Computed values

Task: estimate the r2SCAN+rVV10 result for initially bare Si0.5Ge0.5(100)-p(2×2) with buckled dimers after adsorption of 6.5 Cl per nm² (1.23 nm² slab cell) (remark: one random arrangement of the alloy; this method missed its lab check on level shifts).
Answer: shift of the vacuum level from the unmodified surface (against the potential deep in the slab) 1.04 eV